CoIn2Sc in No. 63; r2SCAN; maximum ρλ over the transport axes: 202 ×10⁻¹⁶ Ω m²